Crystal, Case, Theory, Remark, Result
monoclinic HfO2, "Ba-H pair (Ba_Hf–H_i), q = -3, 3-fold coordinated O site, host O–Hf bond lengths 2.04–2.14 Å", r²SCAN, such values missed their lab check, "O 1s EB(defective) − EB(pristine) in the initial-state picture for an atom 3.1 Å from the defect centre -0.92 eV; O 1s EB(defective) − EB(pristine) in the initial-state picture for an atom 3.2 Å from the defect centre -0.89 eV; O 1s EB(defective) − EB(pristine) in the initial-state picture for an atom 3.3 Å from the defect centre -0.79 eV; O 1s EB(defective) − EB(pristine) in the initial-state picture for an atom 3.4 Å from the defect centre -0.68 eV; O 1s EB(defective) − EB(pristine) in the initial-state picture for an atom 3.6 Å from the defect centre -0.49 eV; initial-state contribution to the O 1s XPS binding-energy shift from the pristine crystal, averaged over 2 atoms 4.0 Å from the defect centre -0.98 eV"
alpha-Al2O3, "Hf-H pair (Hf_Al–H_i), spin magnetic moments of 0 and 1 μB in charge states +2 and +1, respectively, metastable in charge state +1", DD-r2SCAN, one charge is never the lowest (negative U); the pair isn't bound at some charges; such values missed their lab check, "PL FWHM (0 K, electron capture, initial charge +2) 0.74 eV; emission FWHM at 0 K for hole capture in charge state +1 0.72 eV"